With ωB97M-V//PBE0-D3(BJ), we obtain for the gas-phase reaction HfF3(OH) → HfF2(OH) + F (remark: not checked against measurements) a bond dissociation enthalpy at 298 K of 666.1 kJ/mol, a ΔrG (298 K, 1 bar) of 623 kJ/mol, a ΔrG (500 K, 1 bar) of 595 kJ/mol and a ΔrG (700 K, 1 bar) of 567 kJ/mol.
Calculations on the gas-phase reaction AlCl2(NiPr2) → AlCl2 + NiPr2 with ωB97M-V//PBE0-D3(BJ) (remark: not checked against measurements) yield a bond dissociation enthalpy at 298 K of 389.0 kJ/mol, a ΔrG (298 K, 1 bar) of 330 kJ/mol, a ΔrG (500 K, 1 bar) of 288 kJ/mol and a ΔrG (700 K, 1 bar) of 248 kJ/mol.
With CCSD(T)//PBE0-D3(BJ), we obtain for the gas-phase reaction PdCl2 → PdCl + Cl (remark: not checked against measurements; spin-orbit coupling is treated only roughly; a large T1 diagnostic) a bond dissociation enthalpy at 298 K of 203.8 kJ/mol.
With PBE0-D3(BJ), we obtain for the gas-phase reaction PH2I → PH2 + I a bond dissociation enthalpy at 298 K of 212.2 kJ/mol and a ΔS_rxn at 298 K and 1 bar of 118 J/(mol K).
Calculations on the gas-phase reaction Ru(iPr-amd)2 → Ru(iPr-amd) + iPr-amd (iPr-amd: N,N'-diisopropylacetamidinato) with PBE0-D3(BJ) (remark: not checked against measurements; a ground state's spin is unsure) yield a bond dissociation enthalpy at 298 K of 423.4 kJ/mol and a ΔS_rxn at 298 K and 1 bar of 246 J/(mol K).
Calculations on the gas-phase reaction Ni(C2H4)(CO)3 → Ni(CO)3 + C2H4 with ωB97M-V//PBE0-D3(BJ) (remark: this method missed its lab check) yield a bond dissociation enthalpy at 298 K of 62.3 kJ/mol, a ΔrG (298 K, 1 bar) of 19 kJ/mol, a ΔrG (500 K, 1 bar) of -12 kJ/mol and a ΔrG (700 K, 1 bar) of -42 kJ/mol.
Calculations on the gas-phase reaction GeMe3(nPr) → GeMe3 + nPr with r²SCAN-D4//PBE0-D3(BJ) yield a bond dissociation enthalpy at 298 K of 294.6 kJ/mol.
With ωB97M-V//PBE0-D3(BJ), we obtain for the gas-phase reaction WEt5 → WEt4 + Et a bond dissociation enthalpy at 298 K of 155.8 kJ/mol, a ΔrG (298 K, 1 bar) of 94 kJ/mol, a ΔrG (500 K, 1 bar) of 53 kJ/mol and a ΔrG (700 K, 1 bar) of 14 kJ/mol.